Simulation summary

| formula | symmetry | functional | result |
|---|---|---|---|
| RbS (rubidium sulfide) | Pbam, #55 | r²SCAN+rVV10 | formation energy -1.10 eV atom⁻¹ |
| Ca₃(CN₂)Te₂ | C2/m, #12 | r2SCAN | r2SCAN electronic dielectric constant 4.93 |